Task: estimate the GW (G0W0@PBEsol) result for trigonal Al$_{4}$TeSe$_{2}$S in #156.
Answer: calculated minimum direct band gap 2.278 eV

Task: estimate the PBEsol+D3(BJ)-ATM result for zinc-blende BeS in F-43m (-2% uniaxial strain along [001]).
Answer: hole eff. mass (directional harmonic avg.) 0.438 m_e, strain-induced change in total energy 2.127 meV per atom and applied uniaxial stress (σ > 0 for tension) -2.417 GPa